First-principles data

Crystal; Space group; Method; Result
Ti3Mn3Ge2Si; P-62m; DFT (r2SCAN); "N_3d(EF) of Ti in states/(eV·Ti atom) 0.64; N_3d(EF) of Mn in states/(eV·Mn atom) 0.36; N_4s(EF) of Ge in states/(eV·Ge atom) 0.004; N_4p(EF) of Ge in states/(eV·Ge atom) 0.12; N_3p(EF) of Si in states/(eV·Si atom) 0.33"
Sr2CuZn2; C2/m; DFT (r2SCAN); "N_4d(EF) of Sr in states/(eV·Sr atom) 0.68; N_3d(EF) of Cu in states/(eV·Cu atom) 0.058; N_3d(EF) of Zn in states/(eV·Zn atom) 0.005"
orthorhombic Li₂SbBr₆; Pnnm; r2SCAN+rVV10; "N_5s(EF) of Sb in states/(eV·Sb atom) 0.40; N_5p(EF) of Sb in states/(eV·Sb atom) 0.002; N_4p(EF) of Br in states/(eV·Br atom) 0.22"
tetragonal La₂Pd₄CuZn₃; P4̄m2; DFT (r2SCAN); "N_5d(EF) of La in states/(eV·La atom) 0.91; N_4f(EF) of La in states/(eV·La atom) 0.087; N_4d(EF) of Pd in states/(eV·Pd atom) 0.15; N_3d(EF) of Cu in states/(eV·Cu atom) 0.089; N_3d(EF) of Zn in states/(eV·Zn atom) 0.009"